Simulation summary

Compound; Space group; System; Functional; Remark; Energy of formation [eV]
FePtPd2Ni4; Pmmm; neutral Pt-on-Pd antisite defect, 32-atom supercell, referenced to the pure elements; PBEsol; -; -0.4
Au9Ag2Sn; P4/mmm; neutral Ag vacancy defect, 24-atom supercell, referenced to the pure elements; vdW-DF3-opt1; doubtful: it includes the strain energy of another functional's geometry; 0.9
Sr2Zn2Sb2O; P63/mmc; neutral Sr vacancy defect (3-fold site), 42-atom supercell, referenced to the pure elements; PBEsol; -; 4.6
TaWSSe3; P3m1; neutral Ta vacancy defect (next to 6 Se), 36-atom supercell, referenced to the pure elements; MACE-MPA-0 (machine-learned potential); doubtful: it includes the strain energy of another functional's geometry; 3.7